formula & system & functional & remark & quadrupole coupling C_Q of ⁷¹Ga [MHz] \\
\hline
InGaZnO$_{4}$ (amorphous, low density, 5.24 g/cm³) & Ga atom (bonded to 4 O at 1.80 to 1.90 Å), pristine structure from quench run 3 & HSE06 on r2SCAN geometries & such values missed their lab check; a learned potential made the glass & 20.1 \\